DFT results

BeLa3PS4 [P-43m], +2% isotropic strain within the (001) plane | PET-OMAD-S (machine-learned potential) | elastic strain energy: 5.630 meV per atom | mean in-plane stress σ_∥ (positive = tensile): 1.750 GPa
ordered Hg0.375Zn0.625S [P3m1], +3% isotropic strain within the (0001) plane | MACE-MPA-0 (machine-learned potential) | elastic strain energy: 13.25 meV per atom | mean in-plane stress σ_∥ (positive = tensile): 2.999 GPa
LiAgSe [P4/nmm], +2% biaxial strain in the (001) plane, other dimensions held | PBE+D3(BJ) | elastic strain energy: 5.880 meV per atom | mean in-plane stress σ_∥ (positive = tensile): 2.416 GPa
Hf2ZrTiO8 [P-42m], -3% uniaxial strain along [110] | MACE-MPA-0 (machine-learned potential) | elastic strain energy: -0.223 meV per atom | uniaxial stress (tension positive): -0.060 GPa
Ge2Si [I-4m2], ε_biax = +2% in the (001) plane, all other strains zero | GFN1-xTB (tight binding) | elastic strain energy: 9.164 meV per atom | mean in-plane stress σ_∥ (positive = tensile): 2.950 GPa
Si2N2O [Cmc21], +3% biaxial strain in the (100) plane, other dimensions held | CHGNet 0.3.0 (machine-learned potential) | elastic strain energy: 21.67 meV per atom | mean in-plane stress σ_∥ (positive = tensile): 9.262 GPa
SnSi2 [Cm], +3.6% uniaxial strain along [100] | PET-OMat-S (machine-learned potential) | elastic strain energy: 9.404 meV per atom | uniaxial stress (tension positive): 3.341 GPa
HfPdSe4 [P2/m], +3% biaxial strain in the (100) plane | rev-vdW-DF2 | elastic strain energy: 11.74 meV per atom | mean in-plane stress σ_∥ (positive = tensile): 2.742 GPa
Mg6SeTe5 [Cmmm], +0.8% biaxial strain in the (001) plane | MACE-MPA-0 (machine-learned potential) | elastic strain energy: 0.731 meV per atom | mean in-plane stress σ_∥ (positive = tensile): 0.555 GPa
NbWMo2 [P2/m], +2% isotropic strain within the (001) plane | PET-OMat-S (machine-learned potential) | elastic strain energy: 14.07 meV per atom | mean in-plane stress σ_∥ (positive = tensile): 6.761 GPa
Co5Pd [P-3m1], uniaxially strained by -0.8% along [1-100] | EAM (force field) | elastic strain energy: 0.352 meV per atom | uniaxial stress (tension positive): -1.181 GPa
GeSi2 [C2/m], ε_biax = -4.5% in the (001) plane, all other strains zero | GFN1-xTB (tight binding) | elastic strain energy: 65.06 meV per atom | mean in-plane stress σ_∥ (positive = tensile): -11.35 GPa
TiGe2O6 [C2], +1.5% isotropic strain within the (001) plane | WC | elastic strain energy: 0.949 meV per atom | mean in-plane stress σ_∥ (positive = tensile): 0.700 GPa
SnP [I4mm], -3% biaxial strain in the (001) plane | PET-MAD-S 1.6 (machine-learned potential) | elastic strain energy: 26.93 meV per atom | mean in-plane stress σ_∥ (positive = tensile): -6.845 GPa
gahnite (ZnAl2O4), -1.5% isotropic strain within the (001) plane | MACE-MPA-0 (machine-learned potential) | elastic strain energy: 3.782 meV per atom | mean in-plane stress σ_∥ (positive = tensile): -4.205 GPa
Y2InN3 [P-3m1], +1% uniaxial strain along [0001] | DFT (PBE) | elastic strain energy: 1.134 meV per atom | uniaxial stress (tension positive): 2.741 GPa
Sb2Se2Te, ultrathin sheet, strained +1.5% along both in-plane axes | MACE-MPA-0 (machine-learned potential) | elastic strain energy: 2.781 meV per atom | average in-plane stress (tensile positive): 0.953 N/m
Sr2WO5 [Pnma], ε_biax = +3% in the (001) plane, all other strains zero | MACE-MPA-0 (machine-learned potential) | elastic strain energy: 14.20 meV per atom | mean in-plane stress σ_∥ (positive = tensile): 4.846 GPa
Ba4ScSbTa2O12 [P4/mmm], uniaxially strained by +2% along [110] | SevenNet-0 (machine-learned potential) | elastic strain energy: 3.703 meV per atom | uniaxial stress (tension positive): 3.862 GPa
Gd2O2Se [P-3m1], +0.75% uniaxial strain along [0001] | SevenNet-l3i5+D3(BJ) (machine-learned potential) | elastic strain energy: 0.409 meV per atom | uniaxial stress (tension positive): 0.977 GPa
ordered Sn0.25Ge0.75 [P-6m2], -1% isotropic strain within the (0001) plane | PET-MAD-S 1.6+D3(BJ) (machine-learned potential) | elastic strain energy: 1.862 meV per atom | mean in-plane stress σ_∥ (positive = tensile): -1.178 GPa
Cs3Sb2I9 [P-3m1], +2.4% isotropic strain within the (0001) plane | SevenNet-l3i5 (machine-learned potential) | elastic strain energy: 1.584 meV per atom | mean in-plane stress σ_∥ (positive = tensile): 0.196 GPa
ZrPdS4 [P2/m], +2.4% isotropic strain within the (100) plane | DFT (LDA) | elastic strain energy: 8.638 meV per atom | mean in-plane stress σ_∥ (positive = tensile): 3.016 GPa
W2MoS3Se3 [Cm], +1.6% biaxial strain in the (001) plane | optB88-vdW | elastic strain energy: 3.563 meV per atom | mean in-plane stress σ_∥ (positive = tensile): 1.828 GPa